Computed values

intermediate of the gas-phase ligand exchange MoCp2Cl2 + AlCl3 → MoCpCl3 + AlCpCl2, spin multiplicity 1, containing both the breaking and the forming bonds
functional: ωB97X-D3(BJ)
remark: spin-contaminated
length of the Mo–C bond that is cleaved in the reaction: 2.38 Å
Mayer bond order of the reaction's scissile Mo–C bond: 0.77
length of the Al–Cl bond that is cleaved in the reaction: 2.19 Å
Mayer bond order of the reaction's scissile Al–Cl bond: 0.82
Mo–Cl distance (bond formed in the reaction): 2.51 Å
Mayer bond order of the Mo–Cl bond formed in the reaction: 0.60

vapor-phase ligand metathesis of MoO2(C2H5)Br with Zn(C2H5)2 giving MoO2(C2H5)2 and Zn(C2H5)Br
functional: ωB97X-D3(BJ)
distance between the newly bonded Mo and C atoms in the first product: 2.10 Å
Mayer bond order between the newly bonded Mo and C atoms in the first product: 0.99
Hirshfeld stockholder charge on the first product's molybdenum atom: 0.87 e
newly formed Zn–Br bond distance in product 2: 2.24 Å
Mayer's bond order for the new zinc-bromine bond in the second-listed product: 1.04
Hirshfeld atomic charge of Zn in the second reaction product: 0.48 e